Computed values

r2SCAN predicts that HfAuLi2 (F-43m) (on the lattice of HfAuZn2) (remark: without LO-TO splitting) has a highest-frequency Γ mode without LO–TO splitting of 397 cm⁻¹.